DFT results

Crystal & Symmetry & System & Theory & Result \\
\hline
CsScTe2 & P63/mmc & - & r2SCAN & lowest optical phonon at the zone centre (negative if imaginary) 31.02 cm⁻¹; mean electronic relative permittivity 6.926; long-wavelength refractive index (mean over directions) 2.632 \\
Bi1 Cs1 S2 & No. 166 & - & vdW-DF-C09 & lowest optical phonon at the zone centre (negative if imaginary) 49.98 cm⁻¹ \\
Ba1 O6 Ta2 & No. 123 & - & GAM & lowest optical phonon at the zone centre (negative if imaginary) -186.1 cm⁻¹; mean electronic relative permittivity 5.417; long-wavelength refractive index (mean over directions) 2.328; birefringence (extraordinary less ordinary index) -0.043 \\
Ni4 Pb1 Sc1 & No. 65 & - & MACE-MPA-0 (machine-learned potential) & lowest optical phonon at the zone centre (negative if imaginary) -49.16 cm⁻¹ \\
Ba1 La1 Si2 Zn2 & No. 164 & under biaxial strain of +1% in the (0001) plane & r2SCAN & lowest optical phonon at the zone centre (negative if imaginary) 72.75 cm⁻¹ \\
Ag2 Br3 Cs1 & No. 71 & at the lattice parameters of CsAg$_2$Cl$_3$ & HSE06 & lowest optical phonon at the zone centre (negative if imaginary) 19.19 cm⁻¹ \\
As1 B2 P1 & No. 115 & shear strain of +1.5% between the [100] and [001] directions & PBEsol & lowest optical phonon at the zone centre (negative if imaginary) 245.3 cm⁻¹; mean lattice thermal conductivity at 300 K 401.1 W/(m K); lattice thermal conductivity across the c axis at 300 K 432.2 W/(m K); lattice thermal conductivity along the c axis at 300 K 338.9 W/(m K); mean lattice thermal conductivity at 300 K with a single isotope of each element 431.2 W/(m K) \\
Hf1 Se2 Te2 Ti1 & No. 156 & - & rVV10 & lowest optical phonon at the zone centre (negative if imaginary) 22.23 cm⁻¹ \\